- TiC (titanium carbide) (I4/mmm): BEEF-vdW density of states within about 0.4 eV of the Fermi energy 0.162 states/eV per atom
- BaNbP2O8 (C2/m), under uniaxial strain of +0.75% in the [100] direction: r²SCAN+rVV10 (remark: doubtful: a missing or small moment may come from starting with too little spin, or none) density of states within about 0.4 eV of the Fermi energy 0.436 states/eV per atom